[DFT (r2SCAN)] tetragonal ScZr₃C₄ (space group I4/mmm, #139): theoretical energy band gap = 0.00 eV
[hybrid DFT (HSE06)] Ba5Ru8O24(O2)2 (space group C2/m): theoretical energy band gap = 1.93 eV